DFT results

Compound & Space group & Theory & net magnetization [Bohr magnetons per atom] \\
\hline
NaLi2Cu(CO3)(PO4) & P21/m & r2SCAN+U & 0.00 \\
RbTlO₂ & R-3m, No. 166 & r²SCAN & 0.00 \\
K₆MnTe₄ & P6₃mc, No. 186 & r²SCAN & 0.00 \\
Cu₃ScSe₃ & R-3, No. 148 & r²SCAN & 0.00 \\
olivine-type CaYGaO₄ & - & r²SCAN & 0.00 \\
SiBr2Cl2 & P21/c & rev-vdW-DF2 & 0.00 \\
BGSe & Pc, No. 7 & HSE & 0.00 \\
Ca3LaAu4 & Im-3m & r²SCAN & 0.00 \\